We ran GGA-PBEsol on the band of the Si-O stretch of OH bonded to Si (mixed with the rock of CH3 bonded to C; motion of the slab's own bonds; the higher in wavenumber of 2 such; 2 modes per cell) at the reacting site after the step O-SiMe3* + ZnEt2 → O-ZnEt* + SiMe3Et (earlier: SiMe3(NMe2) binds at O-H and loses NMe2 as HNMe2) on SiO2(101) (α-cristobalite, 4.9 single silanols/nm²) (1.6 nm² cell) (remark: not checked against measurements; the product may have lower forms; rough, from few k-points) and found that its sum of the two in-plane components of the infrared intensity per cell is 66 km/mol.
When the band of the Si-H stretch of SiH bonded to three Si (one mode per cell) at the reacting site before the step Si-H* + SiPh(OMe)3 → Si-SiPh(OMe)2* + MeOH on (2×1)-reconstructed Si(100) surface with each dimer atom capped by a single H (1.2 nm² cell) is calculated with GGA-PBEsol (remark: not checked against measurements; rough, from few k-points), the sum of the two in-plane components of the infrared intensity per cell is 19 km/mol.
When the band of the bend of CH bonded to two C and two Ru (mixed with the bend of CH bonded to two C and Ru; the higher in wavenumber of 2 such; one mode per cell) at the reacting site after the step RuCp2 → Ru(C5H5)* + C5H5* on bare Ru(0001) (1.0 nm² cell) is calculated with rev-vdW-DF2 (remark: not checked against measurements; the product may have lower forms), the infrared band strength per cell for out-of-plane polarisation is 0.1 km/mol.
We ran GGA-PBEsol on the band of the Si-N stretch of NH2 bonded to Si (mixed with the motion of the slab's own bonds; one mode per cell) at the reacting site after the step N-H* + SiMe3(NMe2) → N-SiMe3* + HNMe2 on β-Si3N4(10-10) with 4.5 NH2 and 4.5 NH per nm² (1.3 nm² cell) (remark: not checked against measurements; the product may have lower forms; rough, from few k-points) and found that its sum of the two in-plane components of the infrared intensity per cell is 74 km/mol.
When the band of the antisymmetric Zn-O stretch of O bonded to Hf and two Zn (one mode per cell) at the reacting site after the step O-H* + O-HfCl3* → (O)2HfCl2* + HCl (earlier: HfCl4 binds at O-H and loses Cl as HCl) on amorphous InGaZnO4 surface model (OH coverage = 6.9 nm⁻²) (1.2 nm² cell) is calculated with GGA-PBEsol (remark: not checked against measurements; one small patch, and a learned potential made the glass; the product may have lower forms; less sure, as it couples to atoms that were held), the infrared band strength per cell for out-of-plane polarisation is 0.5 km/mol.
When the band of the symmetric C-H stretch of CH3 bonded to N (6 modes per cell) at the reacting site after the step Ge-H* + Hf(NMe2)4 → Ge-Hf(NMe2)3* + HNMe2 on H/Ge(111) at 1 ML coverage (one H atop each surface Ge) (1.2 nm² cell) is calculated with rev-vdW-DF2 (remark: not checked against measurements; the product may have lower forms), the infrared band strength per cell for out-of-plane polarisation is 73 km/mol.
We ran rev-vdW-DF2 on the band of the bend of SH bonded to three Mo (the higher in wavenumber of 2 such; one mode per cell) at the reacting site after the step H2S → SH* + H* (H2S dissociates at a bond to H) on half a monolayer of O in threefold-hollow sites on Mo(110), 2×1 (1.1 nm² cell) (remark: not checked against measurements; the product may have lower forms) and found that its infrared band strength per cell for out-of-plane polarisation is 6.7 km/mol.
We ran GGA-PBEsol on the band of the O-H stretch of hydrogen-bonded OH bonded to two Hf (the higher in wavenumber of 2 such; one mode per cell) at the reacting site after the step O-H* + MoO2Cl2 → O-MoO2Cl* + HCl on amorphous HfO2 surface model (OH coverage = 6.7 nm⁻²) (1.2 nm² cell) (remark: not checked against measurements; one small patch, and a learned potential made the glass; the product may have lower forms) and found that its infrared band strength per cell for out-of-plane polarisation is 41 km/mol.